DFT results

compound	system	method	remark	¹⁷O quadrupolar coupling constant C_Q [MHz]	electric-field-gradient (EFG) asymmetry η
amorphous InGaZnO4 generated with a cooling rate of 270 K/ps	O atom (bonded to 3 In and 1 Zn; 2.57 Å from the defect) at an O vacancy (charge +2; the missing O was bonded to 1 In, 1 Ga and 2 Zn; nearest metals Zn at 1.6 Å, In at 2.3 Å, Zn at 2.3 Å, Ga at 2.7 Å and In at 3.4 Å)	r2SCAN	such values missed their lab check; a learned potential made the glass	2.64	0.61